First-principles data

When CdNiCl4 in C2/m (+2.4% uniaxial strain along [010]) is calculated with r²SCAN+rVV10, the net magnetic moment μ is 0.33 μB/atom.